BAs (F-43m), under a constant hydrostatic pressure of 4 GPa, in tension along [111], other stresses relaxed, stress and strain counted from the hydrostatic state by r²SCAN => B-As bond length (most elongated bond of this type) under a tensile strain of 12.5% 2.308 angstrom, B-As bond length (most elongated bond of this type) under a tensile strain of 15% 2.383 angstrom, B-As bond length (most elongated bond of this type) under a tensile strain of 17.5% 2.467 angstrom, B-As bond length (most elongated bond of this type) under a tensile strain of 20% 2.581 angstrom